DFT results

formula & case & functional & remark & result \\
\hline
Er-substituted GaN in the layered hexagonal phase, kept flat, with Er at 8.33% cation-site occupancy & stress-free, one quasi-random Ga44Er4N48 cell & HSE06 on r2SCAN+rVV10 geometries & this method missed its lab check; 4f levels left out & computed energy band gap (counting any defect levels) 2.57 eV \\
polar Pca2₁ phase of Hf0.5Zr0.5O2 with 6.25 cat.% Ga and compensating vacancies on 1.56% of O sites & (001) film at 0% biaxial strain, one quasi-random Hf15Zr15Ga2O63 cell, lowest unconstrained path found for polarization reversal in 32 formula units & HSE06 on r2SCAN+rVV10 geometries & - & computed energy band gap (at the transition state) 5.14 eV \\
antipolar Pbca HfO2 co-doped with 6.25% La on the cation sublattice and 3.12% F on the anion sublattice & stress-free, one quasi-random Hf30La2O62F2 cell & HSE06 on r2SCAN+rVV10 geometries & not checked against measurements & computed energy band gap (counting any defect levels) 5.85 eV \\
yttrium-doped tetragonal ZrO2 (space group P42/nmc) with Y on 12.5% of its cation sites and compensating vacancies on 3.12% of its O sites & clamped to the polar phase's (001) plane at +2% biaxial strain, in its own lowest orientation, one quasi-random Zr28Y4O62 cell & LDA & not checked against measurements; the tetragonal cell is distorted, and is tetragonal only on average & computed energy band gap (counting any defect levels) 3.73 eV \\
wz-GaN with Si and compensating vacancies on 6.25% and 2.08% of the cation lattice sites, respectively & stress-free, one quasi-random Ga44Si3N48 cell & LDA & the same calculation in HSE06 missed its lab check & computed energy band gap (counting any defect levels) 1.09 eV \\
magnesium-doped tetragonal HfO2 (space group P42/nmc) with Mg on 3.12% of its cation sites and compensating vacancies on 1.56% of its O sites & clamped to the polar phase's (111) plane at -3% biaxial strain, in its own lowest orientation, one quasi-random Hf31MgO63 cell & PBEsol & not checked against measurements; the tetragonal cell is distorted, and is tetragonal only on average & computed energy band gap (counting any defect levels) 3.80 eV \\
polar Pca2₁ phase of HfO2 with 12.5 cat.% Al and compensating vacancies on 3.12% of O sites & stress-free, one quasi-random Hf28Al4O62 cell & r2SCAN+rVV10 & not checked against measurements; a more distorted form of the stress-free polar phase is lower & computed energy band gap (counting any defect levels) 4.35 eV \\
antipolar orthorhombic (Pbca) Hf0.5Zr0.5O2 co-doped with 6.25 cat.% Ca and 12.5 cat.% Nb & stress-free, one quasi-random Hf13Zr13Nb4Ca2O64 cell & HSE06 on r2SCAN+rVV10 geometries & not checked against measurements & computed energy band gap (counting any defect levels) 4.19 eV \\